Within CHGNet 0.3.0 (machine-learned potential), tetragonal In₃GaSe₄ in I4̄2m, tetragonal (+0.5% isotropic strain within the (001) plane) is found to have a min. optical phonon freq. at Γ (imag. as negative) of -65.52 1/cm. Within r²SCAN, orthorhombic In₃GaP₄ in Amm2, orthorhombic ([100]–[010] shear strain: +3.38%) is found to have a min. optical phonon freq. at Γ (imag. as negative) of 55.12 1/cm. beta-BeO (+1% isotropic strain within the (001) plane) was studied in GGA-PBE, where its min. optical phonon freq. at Γ (imag. as negative) equals 191.5 1/cm and its average electronic part of the relative permittivity equals 3.021. Measurements on unstrained BeO (wurtzite, P63mc) find an electronic permittivity of 3. Within PET-MAD-S 1.6 (machine-learned potential), rhombohedral CaPbF₄ in R3̄m, rhombohedral is found to have a min. optical phonon freq. at Γ (imag. as negative) of 85.58 1/cm. Within MACE-MPA-0 (machine-learned potential), tetragonal La₂MoSbS₂ in P4̄m2, tetragonal is found to have a min. optical phonon freq. at Γ (imag. as negative) of 31.02 1/cm. Within PBE+D3, trigonal Te in P3121 (+3% uniaxial strain along [1-100]) is found to have a min. optical phonon freq. at Γ (imag. as negative) of 80.24 1/cm. wurtzite InAs was studied in GGA-PBE, where its min. optical phonon freq. at Γ (imag. as negative) equals 39.93 1/cm. Within GGA-PBEsol, tetragonal Sc₃AlN₄ in P4/mmm, tetragonal (uniaxial strain ε = -1.2% along [110]) (remark: doubtful) is found to have a min. optical phonon freq. at Γ (imag. as negative) of -142.3 1/cm. cubic NiSc in Pm3̄m, cubic (+1.5% isotropic strain within the (001) plane) was studied in MACE-MPA-0 (machine-learned potential), where its min. optical phonon freq. at Γ (imag. as negative) equals 162.2 1/cm. A nanosheet of ZrPI (ε_biax = +3% in plane) was studied in DFT-LDA, where its min. optical phonon freq. at Γ (imag. as negative) equals 90.66 1/cm. orthorhombic CaNiOS in Pmmm, orthorhombic was studied in MACE-MPA-0 (machine-learned potential) (remark: doubtful: it relaxed to a cell whose proportions differ from the given one's by over 8%), where its min. optical phonon freq. at Γ (imag. as negative) equals -160.5 1/cm. trigonal Mo₂SSe₂Te in P3m1, trigonal (+1.6% (0001) biaxial strain, out-of-plane dimension fixed) was studied in MACE-MPA-0+D3(BJ) (machine-learned potential), where its min. optical phonon freq. at Γ (imag. as negative) equals 14.84 1/cm. A sheet of GeBi2Te4 (+3% biaxial strain in its plane) was studied in r²SCAN, where its min. optical phonon freq. at Γ (imag. as negative) equals -53.49 1/cm. Within PET-OMat-S (machine-learned potential), trigonal InGaSb₂ in P3m1, trigonal is found to have a min. optical phonon freq. at Γ (imag. as negative) of 31.99 1/cm. Within GGA-PBEsol, orthorhombic SiO₂ in Ama2, orthorhombic (-1% isotropic strain within the (100) plane) is found to have a min. optical phonon freq. at Γ (imag. as negative) of 21.63 1/cm, an average electronic part of the relative permittivity of 2.226 and a polarization-averaged long-wavelength refractive index of 1.492. Experimentally, unstrained SiO2 (phase not stated) has an electronic permittivity of 2.3 (square of refractive index) and a refractive index of 1.55 (average index). Within PET-OMat-S (machine-learned potential), monoclinic RhCo₂ in C2/m, monoclinic is found to have a min. optical phonon freq. at Γ (imag. as negative) of 74.07 1/cm.